* CdAlSbTe [R3m]: a fit to the RPA's screening (on r²SCAN's bands) screening parameter μ 1.13 Å⁻¹
* Zr2TiO6 [P21/c]: a fit to the RPA's screening (on r²SCAN's bands) screening parameter μ 1.43 Å⁻¹
* MgCd2Se2S [Cmc21]: a fit to the RPA's screening (on r²SCAN's bands) screening parameter μ 1.19 Å⁻¹
* double perovskite NaLaMgTeO6: a fit to the RPA's screening (on r²SCAN's bands) screening parameter μ 1.42 Å⁻¹
* Cd2Zn2TeSe3 [C2]: a fit to the RPA's screening (on r²SCAN's bands) screening parameter μ 1.19 Å⁻¹
* hexagonal gallium(III) sulfide: a fit to the RPA's screening (on r²SCAN's bands) screening parameter μ 1.24 Å⁻¹
* β-zirconium oxide phosphate: a fit to the RPA's screening (on r²SCAN's bands) screening parameter μ 1.35 Å⁻¹
* brookite titanium dioxide [Pbca]: a fit to the RPA's screening (on r²SCAN's bands) screening parameter μ 1.42 Å⁻¹